crystal; symmetry; system; method; result
Ba₂LaCu₂NbO₈; I4/mcm; -; HSE06; "clamped-ion dielectric permittivity ε(∞) 4.94; index of refraction (n) 2.22; n_max − n_min 0.165; reflectivity below the band gap 0.144; α_el 25.7 Å³ per formula unit"
CrO(SeO₄); P-1; at a temperature of 300 K; r2SCAN; "upper cut-off frequency enclosing 50% of the integrated spectral thermal conductivity κ(ω) for 100 nm grains 91 cm^-1; upper cut-off frequency enclosing 90% of the integrated spectral thermal conductivity κ(ω) for 100 nm grains 348 cm^-1"